When TeBr2Cl2 (space group I-42m) is calculated with r2SCAN+rVV10, the net spin moment is 0.0 μB/atom.